N_Si at the 90° Shockley partial in Si (elemental silicon) (Fd-3m) (Burgers vector 1/6⟨112⟩, line along ⟨110⟩, glide plane (111), core structure: glide set, with the single-period reconstruction, one defect per 15.4 Å of line) was studied in r2SCAN, where its distance between nitrogen and its closest atom in the bulk, charge 0 equals 1.84 Å, its Löwdin atomic charge on N in the bulk (q = 0) equals -0.86 e, its Hirshfeld-projected atomic moment of nitrogen in the bulk for defect charge 0 equals 0.07 μB and its V_rel in bulk (charge state 0) equals -18.7 Å^3.